MS0 run on (010) NbCoAl surface (Pnma, no. 62), 3.9 Å thick layer finished: density of states within about 0.2 eV of the Fermi energy = 0.714 states/eV per atom
DFT-r2SCAN run on (100) YPt₃As surface (I4mm, no. 107), 10.0 Å thick layer finished: density of states within about 0.2 eV of the Fermi energy = 0.578 states/eV per atom